SrPdSn3 (I4mm), Ba substituting for Sr, 1 in 5 | r2SCAN+SOC | density of states within about 0.4 eV of the Fermi energy 0.308 states/eV per atom
tetragonal Fe<sub>8</sub>Co (100) (I4/mmm), film 8.4 angstroms in thickness | r²SCAN | net magnetic moment μ 2.79 Bohr magnetons per atom